Compound & System & Theory & Remark & O-O bond length [Å] & Highest harmonic wavenumber of the defect's atoms, with the host held [cm-1] & Mean Bader charge of that O [e] \\
\hline
self-trapped holes (a peroxide at charge +2) in amorphous InGaZnO4 (cooled at 270 K/ps) & charge +2, as a peroxide ion, with O bonded to Zn at 2.03 Å, Zn at 2.14 Å, In at 2.30 Å, and O bonded to In at 2.28 Å, In at 2.38 Å, In at 2.56 Å & r2SCAN & a learned potential made the glass & 1.511 & 823 & -0.72 \\